With r2SCAN meta-GGA, we obtain for a Sn–N defect pair (Sn_Si–N_O) in α-quartz SiO₂ (charge -1, atom: O with 1 Si at 1.59 Å and 1 Sn at 1.96 Å, 2.0 Å from the defect) a QTAIM atomic charge of O in the ground state of -1.47 e and a Bader charge difference Δq of O (defective minus pristine crystal) of 0.15 e. Calculations on a vacancy–vacancy defect pair (Vac_O–Vac_Ge) in rutile GeO₂ (charge -1, spin 1/2, about Cs symmetry, nucleus: Ge with 6 O at 1.78 to 1.95 Å, 3.34 Å from the atom with the most spin, mean of 2 alike) with r2SCAN on HSE06 geometries (remark: the isotropic part lacks core polarization) yield a ⁷³Ge isotropic HF parameter a of 1.95 MHz and a uniaxial part (A∥ − A_iso)/2 of the Ge-73 hyperfine tensor of -0.07 MHz. With RPBE//rev-vdW-DF2, we obtain for the dissociation of adsorbed O₂ into 2 O adatoms on Rh(111) at an acetylacetonate coverage of 1.3 nm⁻² (1.57 nm² cell, acac: acetylacetonate) an activation energy from the adsorbed reactant of 0.09 eV and a reverse barrier referenced to the products adsorbed separately of 2.59 eV. With HSE06 on r2SCAN geometries, we obtain for a Zn atom (bonded to 5 O; 3.06 Å from the defect) at interstitial H (charge -1; as a hydroxyl; nearest metals Zn at 2.3 Å, Zn at 2.4 Å, Ga at 3.0 Å, In at 3.0 Å and Zn at 3.0 Å) in amorphous InGaZnO₄ with a low mass density of 5.53 g cm⁻³ (remark: such values missed their lab check; a learned potential made the glass; metals trap two of the electrons, and in HSE06 such forms are almost never as stable as charge +1; includes a lasting rearrangement of the glass) a ⁶⁷Zn C_Q of -26.7 MHz. With RPBE on rescaled r2SCAN geometries, we obtain for an unsupported nanowire of diameter 1.2 nm with its axis along [110], made of Al1 Ru1 (Pm-3m) (36-atom Al₁₈Ru₁₈ repeat unit, axial transport at 300 K) (remark: not checked against measurements; functionals differ widely on its moments) a ballistic conductance for a Fermi level shift of -0.2 eV of 8.89 G₀, a ballistic conductance for a Fermi level shift of -0.1 eV of 6.47 G₀, a ballistic conductance for a Fermi level shift of +0.1 eV of 5.89 G₀ and a ballistic conductance for a Fermi level shift of +0.2 eV of 5.02 G₀. With ωB97M-V/SMD//B3LYP-D4, we obtain for aqueous Si-Ge scission with HF as the etching species (Si(GeH₃)₃-GeH₃ cluster for SiGe) (associative pathway, 3 additional explicit waters, etchant concentration 1 mol/L) (remark: this method missed its lab check; the change with temperature is unreliable; rough, as its top isn't a saddle; ωB97M-V's barriers for Ge and SiGe are far above those from measured etch rates) a ΔG‡ at 80 °C (maximum rise in G from the reactants or any prior minimum) of 132.9 kJ mol⁻¹ and a log10 of the Eyring rate constant per bond (s⁻¹) at 80 °C and 1 M etchant of -6.8. Calculations on a Zn atom (bonded to 4 O; 2.32 Å from the defect) at interstitial H (charge -1; as H on metal; nearest metals Ga at 1.5 Å, Zn at 2.2 Å, Zn at 2.3 Å, Zn at 2.9 Å and Zn at 3.4 Å) in a-Ga-Zn-O (cation ratio Ga:Zn = 1:2) with r2SCAN meta-GGA (remark: not checked against measurements; a learned potential made the glass; usually not the lowest form at this charge; without the cell's charged background, about 0.2 eV higher per unit of positive charge; with the core hole its sign may differ) yield a Zn 1s BE shift (initial state only) vs. mean Zn BE of the defect-free film of -0.47 eV and an initial-state chemical shift of the Zn 1s XPS binding energy from the same atom's defect-free value of -0.24 eV. Calculations on Mg on Ti's site next to interstitial H in anatase TiO2 (I41/amd) (in its lowest form at each charge) with DD-r2SCAN (remark: not checked against measurements) yield a relaxation volume ΔV_rel of the -1 charge state, Fermi energy at the valence band edge of 4.6 Å3, an Ω_rel for q = -1 with EF at the conduction-band minimum of 4.9 Å3, a formation energy shift per percent of tensile biaxial (001) strain, q = -1, at EF = EV of -158 meV/%, a dE_f/dε for uniaxial stress ∥ [100] (ε > 0 in tension, q = -1, EF = E_VBM, min. over orientations) of -91 meV/% and a maximum strain derivative of the defect formation energy over orientations, uniaxial tension along [100], charge state -1, Fermi level at the VBM of -36 meV/%.